Within r²SCAN ΔSCF on HSE06 geometries, an O atom (bonded to 1 Ga at 1.87 Å, 1 Hf at 1.97 Å and 1 Zn at 2.01 Å; bonded to the added Hf; 1.4 Å into the amorphous InGa3Zn2O8 from the interface) at Hf on Ga's site with added H (charge +2; 2.5 Å into the amorphous InGa3Zn2O8 from the interface) in a stack of amorphous Al2O3 on amorphous InGa3Zn2O8 (remark: atoms' shifts narrowly missed their lab check; one small model of the interface; includes a wider rearrangement of the stack) is found to have a core-level O 1s binding-energy shift (relative to the mean line inside the amorphous InGa3Zn2O8 without the defect) of -0.13 eV.
Within r²SCAN, a P substitutional (PAg) in Ag in Fm-3m, cubic is found to have a relaxation volume (216-site supercell) of -1.1 Å³, a distance from the defect atom to the nearest Ag atom of 2.89 Å and a Bader charge of the P defect atom of -0.48 e.